DFT results

Sc4Sb2AsP (P-3m1) by r2SCAN => enthalpy of formation -1.38 eV atom⁻¹
Pt2Ge3Se5 (R-3m) by optB88-vdW (remark: doubtful: it includes the strain energy of another functional's geometry) => enthalpy of formation -0.09 eV atom⁻¹
Zr3CO (R-3) by MS0 => enthalpy of formation -1.49 eV atom⁻¹
CuInS (Pnma) by MACE-MPA-0 (machine-learned potential) (remark: doubtful: it relaxed to a cell whose proportions differ from the given one's by over 8%) => enthalpy of formation -0.22 eV atom⁻¹
In3CuAs2Se2 (P-4m2) by PET-MAD-S 1.6 (machine-learned potential) => enthalpy of formation -0.46 eV atom⁻¹
PbAgNi2 (P4/mmm) by RPA@r²SCAN (remark: doubtful: it includes the strain energy of another functional's geometry) => enthalpy of formation 0.23 eV atom⁻¹
CdCoMn2 (F-43m) by r2SCAN (remark: not the ground state; doubtful) => enthalpy of formation 0.22 eV atom⁻¹
Be2ZnCd2SSe4 (Cc), P1 order with 58% unlike pairs by HSE06 => enthalpy of formation -0.80 eV atom⁻¹
Eu2Cs2PAs (P4mm) by r2SCAN => enthalpy of formation -0.98 eV atom⁻¹
In4GeTe3 (I4/mmm) by MS-PBEl (remark: doubtful: it includes the strain energy of another functional's geometry) => enthalpy of formation -0.13 eV atom⁻¹
Cu3W2Ti2 (P3m1) by LDA (remark: doubtful: it includes the strain energy of another functional's geometry) => enthalpy of formation 0.05 eV atom⁻¹
InYOSe2 (P4/nmm) by r2SCAN => enthalpy of formation -2.03 eV atom⁻¹
MoCuSe4 (P-1) by HSE06 (remark: doubtful: it includes the strain energy of another functional's geometry) => enthalpy of formation -0.15 eV atom⁻¹
NbZr2TiN2 (Amm2) by PET-OMat-S (machine-learned potential) => enthalpy of formation -1.20 eV atom⁻¹
AuGa3Ag12 (Fmm2) by PBEsol => enthalpy of formation -0.04 eV atom⁻¹
Li2C2N2SeS (Pm) by r2SCAN (remark: doubtful: it includes the strain energy of another functional's geometry) => enthalpy of formation -0.41 eV atom⁻¹
SrCa3MgIn3 (R3m), R3m order with 25% unlike pairs by HSE06 (remark: doubtful: it includes the strain energy of another functional's geometry) => enthalpy of formation -0.39 eV atom⁻¹
SrCF (C2/m) by PBEsol => enthalpy of formation -1.93 eV atom⁻¹
AlMg4Ca5 (P4/mmm) by r²SCAN-L => enthalpy of formation -0.11 eV atom⁻¹
Ir2W (C2/m) by PBEsol => enthalpy of formation -0.24 eV atom⁻¹
Ir6WMoGe8 (R3) by PBEsol => enthalpy of formation -0.14 eV atom⁻¹
Mg3ZnPb2S4Se2 (P1) by AM05 (remark: doubtful: it includes the strain energy of another functional's geometry) => enthalpy of formation -0.88 eV atom⁻¹
RhPdP (P4/nmm) by SCAN+rVV10 => enthalpy of formation -0.69 eV atom⁻¹
PbTl2Se3 (C2/m) by PET-OMAD-S (machine-learned potential) => enthalpy of formation -0.34 eV atom⁻¹